Simulation summary

crystal & space group & method & result \\
\hline
Sc$_{2}$InAl$_{2}$N$_{5}$ & I4mm & LAK & volume 10.8 Å³ per atom \\
Zr$_{2}$Co$_{2}$FeNi & C2/m & hybrid DFT (HSE06) & magnetic moment 0.82 μB per atom \\